Ca2Pd3Au in R-3m, neutral Ca-on-Au antisite, 24-atom cell by HSE12s => average DOS within approximately ±0.4 eV of the Fermi level 0.294 states/eV per atom